Calculated properties

With RPBE on r2SCAN geometries, we obtain for one impact of a neutral 25 eV Cl atom on adsorbate-free Mo(110) (impact along the surface normal, target point offset 0.1 Å from the highest Mo, initial lateral distances 0.10 Å to top Mo and 1.47 Å to subsurface Mo (2.1 Å deep), substrate temperature 0 K, at the time of maximum force on the incident particle) (remark: not checked against measurements; one trajectory, not a mean) a potential energy relative to the slab at rest and the projectile at infinity of 19.06 eV.
Calculations on a Sn atom (in C8H26N4Sn; bonded to 4 N, and to Ge of the surface) of reacted Sn(NMe2)4 (turned into C8H26N4Sn (with H2 from the slab, on Ge)) on Si0.5Ge0.5(100) surface with OH bound to the Si atom and H to the Ge atom of each dimer, on alternating sides of the row (surface coverage 0.82 nm⁻²) with PBEsol ΔSCF on r2SCAN+rVV10 geometries (remark: its lab check passed, but had no case like this; one random arrangement of the alloy; its calibration, in a metal, may not carry over; other products may be lower) yield a Sn 3d5/2 BE (vs. E_vac of the adsorbate-free surface, one-point calibration to experiment) of 490.45 eV.